We ran B3LYP-D3(BJ) on HF + O=C(O)C(F)(F)C(F)(F)F (265 °C, 3000 Pa) (remark: the pressure is the additive's, beside 1,000 Pa of HF) and found that its ETS with helper on nitride is -0.48 eV and its transition state energy on oxide with the additive is 0.25 eV. When HF/trifluoroacetic acid at 240 °C and 3000 Pa is calculated with B3LYP-D3(BJ) (remark: the pressure is the additive's, beside 1,000 Pa of HF), the ETS with helper on nitride is -0.46 eV and the transition state energy on oxide with the additive is 0.26 eV. We ran PBE-D3 on HF with O=C(O)C(F)Cl, 250 °C, 5000 Pa (remark: the pressure is the additive's, beside 1,000 Pa of HF) and found that its ETS with helper on nitride is -0.60 eV, its ratio of additive-assisted to total nitride etch rate is 0.68, its transition state energy on oxide with the additive is -0.01 eV, its log10 of the nitride etching rate in nm min⁻¹ is -0.05 and its log₁₀ of the selectivity S for nitride is 3.41.